Crystal & Space group & Case & Functional & Result \\
\hline
monoclinic BaBiO3 & C2/m & +1% biaxial strain in the (001) plane & PBEsol & density of states within about 0.2 eV of the Fermi energy 0.057 states/eV per atom; ΔE vs. the undeformed cell 1.714 meV per atom; mean biaxial stress (tension positive) 1.665 GPa \\
CaMgCu & P4/nmm & - & AM05 & density of states within about 0.2 eV of the Fermi energy 0.587 states/eV per atom \\